The (010) surface of Ba2BiTaO6 (C2/m) (12.1 Å film) was studied in AM05, where its E_vac − E_VBM equals 4.84 eV.
Within RPBE+D3+SOC, the (112̄0) facet of Al1 Ga1 P2 (No. 160) (7.7 Å thick film) is found to have an E_vac − E_VBM of 5.54 eV.